Computed values

compound & system & functional & remark & result \\
\hline
O vacancy near the interface of SiO2 on Si0.75Ge0.25(001) strained to Si & at a depth of 2.1 Å in amorphous SiO2 from interface 2, 2-fold coordinated by Si & HISS & one site in one model; one charge is only metastable; the same calculation in HSE06 missed its lab check & transition level above valence band of Si0.75Ge0.25 (+2/+1) -0.51 eV; transition level above valence band of Si0.75Ge0.25 (+2/0) -1.27 eV; transition level above valence band of Si0.75Ge0.25 (+1/0) -2.03 eV \\
extra hydrogen atom in an interstitial position near the boundary between HfO2/SiO2 and the (001) face of Si0.75Ge0.25 strained to match silicon & 1.6 Å into the amorphous SiO2 from interface 1, the upper (001) face of Si0.75Ge0.25 against SiO2, bonded to 1 O at charge +1, bonded to 1 Si at charge -1 & HISS & one site in one model; a lower state of another sort isn't counted; its depth differs with its charge; the same calculation in HSE06 missed its lab check & transition level above valence band of Si0.75Ge0.25 (+1/-1) 0.06 eV \\